First-principles data

PBEsol gives LiYbCu₂P₂ (P3̄m1) a B0 of 98 GPa. LDA predicts that Nb3PbC (Cmcm) has a calculated energy gap of 0.00 eV.